Benchmark for Chevrel phase InMo6Se8 (R-3)

Band gap
- calculated, r²SCAN: 0.00 eV
- lab: 0 eV (Mo6PbS8 type, a metal, no gap)